Simulation summary

Calculations on B at a vacancy trap on the Pt sublattice of PtAl2 (platinum dialuminide) [Fm-3m] with PBEsol on rescaled r²SCAN geometries (remark: not checked against measurements; the lowest interstitial has a host atom off its site, which may take a high barrier to reach; in the undisturbed crystal it would dissolve less, bind to vacancies much more strongly and perhaps move faster) yield a log10 of the vacancy concentration per host atom required to trap 50% of the B at 100 °C of -30.0, a log10 of the vacancy concentration per host atom required to trap 50% of the B at 400 °C of -16.5 and a log10 of the vacancy concentration per host atom required to trap 50% of the B at 800 °C of -10.2.
With r2SCAN meta-GGA, we obtain for B at a vacancy trap on the P sublattice of MoP (molybdenum phosphide) [P-6m2] (remark: not checked against measurements) a log10 of the vacancy concentration per host atom required to trap 50% of the B at 100 °C of -60.0, a log10 of the vacancy concentration per host atom required to trap 50% of the B at 400 °C of -33.5 and a log10 of the vacancy concentration per host atom required to trap 50% of the B at 800 °C of -21.1.
With RPBE on rescaled r²SCAN geometries, we obtain for B at a vacancy trap on the C sublattice of Mo2C (dimolybdenum carbide) [Pbcn] (remark: not checked against measurements) a log10 of the vacancy concentration per host atom required to trap 50% of the B at 100 °C of -23.0, a log10 of the vacancy concentration per host atom required to trap 50% of the B at 400 °C of -12.9 and a log10 of the vacancy concentration per host atom required to trap 50% of the B at 800 °C of -8.3.
Calculations on B trapped at a vacancy of V in VC [Fm-3m] with PBEsol on rescaled r²SCAN geometries (remark: not checked against measurements; run without spin, though r2SCAN would give the crystal moments; the lone vacancy reconstructs, with host C displaced off the lattice sites) yield a log10 of the vacancy concentration per host atom required to trap 50% of the B at 100 °C of -33.1, a log10 of the vacancy concentration per host atom required to trap 50% of the B at 400 °C of -18.6 and a log10 of the vacancy concentration per host atom required to trap 50% of the B at 800 °C of -11.8.
Calculations on B trapped at a vacancy of Al in AuAl2 [Fm-3m] with PBEsol on rescaled r²SCAN geometries (remark: not checked against measurements; the lowest interstitial has a host atom off its site, which may take a high barrier to reach) yield a log10 of the vacancy concentration per host atom required to trap 50% of the B at 100 °C of -30.4, a log10 of the vacancy concentration per host atom required to trap 50% of the B at 400 °C of -16.9 and a log10 of the vacancy concentration per host atom required to trap 50% of the B at 800 °C of -10.7.
Calculations on B at a vacancy trap on the Ru sublattice of Al3 Ru2 [I4/mmm] with r2SCAN meta-GGA (remark: not checked against measurements) yield a log10 of the vacancy concentration per host atom required to trap 50% of the B at 100 °C of -18.6, a log10 of the vacancy concentration per host atom required to trap 50% of the B at 400 °C of -10.6 and a log10 of the vacancy concentration per host atom required to trap 50% of the B at 800 °C of -6.9.